HfO2 (hafnia) [No. 29], Zr–Ta complex (ZrHf–TaHf), charge 0, spin 1/2, about C1 symmetry, nucleus: Zr with 7 O at 2.04 to 2.28 Å, part of the defect, 3.77 Å from the atom with the most spin
functional: r2SCAN on HSE06 geometries
remark: hardly checked against measurements for such a metal; the electron may be partly the host's own; the isotropic part lacks core polarization; in a test radical the isotropic part was over 25% off the all-electron value
axial ⁹¹Zr hyperfine coupling b (A∥ = a + 2b): 0.97 MHz

HfZrO4 [Pc], F on O's site next to N on O's site, polar orthorhombic phase, Hf and Zr in alternate (001) planes, charge +1, spin 1/2, on the O site with 1 Hf and 2 Zr at a mean 2.11 Å and the O site with 2 Hf and 1 Zr at a mean 2.11 Å, about C1 symmetry, nucleus: Zr with 6 O at 2.03 to 2.30 Å and 1 N at 2.22 Å, 2.22 Å from the atom with the most spin
functional: PBEsol on HSE06 geometries
remark: this charge is never the stable one; the isotropic part lacks core polarization
axial ⁹¹Zr hyperfine coupling b (A∥ = a + 2b): -0.63 MHz

monoclinic ZrO2 [P21/c], Hf on Zr's site next to Y on Zr's site, charge +1, spin 1, about C1 symmetry, nucleus: Zr with 7 O at 2.09 to 2.18 Å, 2.18 Å from the atom with the most spin
functional: PBEsol on HSE06 geometries
remark: the isotropic part lacks core polarization
axial ⁹¹Zr hyperfine coupling b (A∥ = a + 2b): 0.19 MHz

zircon (ZrSiO4), N–La complex (NO–LaZr), charge +1, spin 1/2, about C1 symmetry, nucleus: Zr with 8 O at 2.08 to 2.33 Å, 4.25 Å from the atom with the most spin
functional: DD-PBE0 on HSE06 geometries
remark: a lower, rearranged state exists; the isotropic part lacks core polarization
axial ⁹¹Zr hyperfine coupling b (A∥ = a + 2b): -2.36 MHz